Simulation summary

Sc3YO6 [#206], iron on the scandium site
functional: the study of a defect (r²SCAN, against HSE06's band edges)
energy of formation of the defect with the Fermi energy at the gap centre, in the growth limit that favours it: 0.66 eV

TaMnO4 [#2]
functional: r²SCAN+U
gravimetric capacity when filled with Li: 87 mAh/g

(100) Hf4CrCa23O32 surface [#10]
functional: r²SCAN
γ_surf: 0.81 J m-2

ordered Ga1.75Al0.25O3 [#2], lithium interstitial
functional: a hydrogen-like model (on r²SCAN's band mass)
remark: a hydrogen-like estimate
defect donor level below the conduction band edge: 0.04 eV
distance of the deepest charge transition level from the closer band edge: 0.04 eV

MoAs4 [#15]
functional: r²SCAN
E_f: -0.10 eV per atom

Pd6AgHg5 [P2/m]
functional: r²SCAN
bulk modulus B0: 131 GPa

Sc4ON3 [#65], no spin
functional: r²SCAN
atomic volume: 11.2 Å3/atom

(001) tetragonal barium tungsten oxide surface
functional: the study of adsorption in HSE06+D4 (starting from r²SCAN's structures)
HSE06-D4 adsorption energy of H2O: -0.75 eV

Ni2Si3 [#194], neutral missing nickel atom, Ni-rich
functional: r²SCAN
E_f: 2.22 eV

Al48ZrGe11O96 [C2/m]
functional: r²SCAN
net magnetic moment μ: 0.00 μB per atom

LiHf2N3 [Immm]
functional: HSE
calculated smallest direct gap: 1.83 eV
calculated SOC-corrected band gap: 1.55 eV

AlCuTeS [#9]
functional: HSE
calculated band-gap energy: 2.49 eV

RhTa2Hf2 [#139]
functional: r²SCAN
elastic shear modulus: 64 GPa
elastic modulus (E): 171 GPa

GaPt7 [#225]
functional: r²SCAN
E_f: -0.23 eV per atom

InVTi2 [#123]
functional: r²SCAN
mass density: 6.24 g/cc
energy relative to competing phases: -21 meV/atom
atomisation energy per atom: 4.30 eV per atom
total DOS at the Fermi energy: 0.67 per eV per atom

CuCo3LuB [#191]
functional: r²SCAN
elastic shear modulus: 74 GPa
elastic modulus (E): 192 GPa

PtV2C [#194]
functional: r²SCAN
elastic shear modulus: 128 GPa
elastic modulus (E): 330 GPa

PaLi3S4 [#13], nitrogen on the sulfur site
functional: the study of a defect (r²SCAN, along one configuration coordinate)
full width at half height of the defect luminescence band at 300 K: 0.45 eV
defect electron-phonon coupling strength (Huang-Rhys S): 16.6

(113) NiSc4Ge8 surface [#25], no spin
functional: r²SCAN
γ_surf: 1.05 J m-2

Sr2NiGa [R3m]
functional: r²SCAN+rVV10
net magnetic moment μ: 0.00 μB per atom

lanthanum magnesium titanate (La2MgTiO6) [#14]
functional: HSE
ε(0): 30.5
measured: static permittivity 27.6 (complex perovskite, at microwave frequency)

AlSb2Se2Cl4 [P-1]
functional: r²SCAN+rVV10
net magnetic moment μ: 0.00 μB per atom

Fe4GeC12O12S4 [P-1]
functional: r²SCAN+rVV10
atomic volume: 16.1 Å3/atom

MgHg4Te5 [Cmc21]
functional: HSE
calculated band-gap energy: 0.62 eV